First-principles data

Crystal  System  Method  Remark  Enthalpy of reaction at 298 K [eV]
reaction Ru(cymene)(chd)(g) + 5/2 CH3OH(g) → Ru(s) + 8 C2H4(g) + 5/2 CO(g)  chd: 1,3-cyclohexadiene, cymene: p-cymene  ωB97M-V with measured sublimation enthalpies  this method missed its lab check  5.07
reaction Mo(N(CH3)2)4(g) + 4 HI(g) → Mo(s) + 2 CH3NCH2(g) + 4 CH3I(g) + 2 NH3(g)  -  ωB97M(2) with measured sublimation enthalpies  the same calculation in ωB97M-V missed its lab check  -0.84